Computed values

KCeAuSe3 [Cmcm] by r2SCAN+rVV10 → electron density of states mass 33 m_e, effective density of conduction states at 300 K 4.8e+21 per cm³, distance to the next conduction band 0.00 eV, hole mass 1.3 m_e, hole density of states mass 3.0 m_e, effective density of valence states at 300 K 1.3e+20 per cm³